Crystal	System	Theory	Remark	Bond strength (BDE, 0 K) [eV]
gas-phase dissociation NbF5(SMe2) → NbF4(SMe2) + F	-	ωB97M-V//ωB97X-D3(BJ)	not checked against measurements	5.29
homolysis of the MoCl4(thf)–Cl bond in gas-phase MoCl5(thf)	thf: tetrahydrofuran	ωB97M-V//ωB97X-D3(BJ)	not checked against measurements	1.60